DFT results

crystal; space group; theory; result
Fe3(HPO4)(H2PO4)(OH)6·6H2O; #1; r²SCAN+U+rVV10; formation enthalpy -1.39 eV/atom
GdSI; #59; r²SCAN with spin-orbit coupling in second variation; orbital magnetic moment of the most magnetic atom (r2SCAN) 0.017 Bohr magnetons
Ta4V13Cr3B16; I4/m; DFT-r2SCAN; formation enthalpy -0.73 eV/atom
RuTiTeO7; #5; r²SCAN+rVV10; computed energy gap 0.34 eV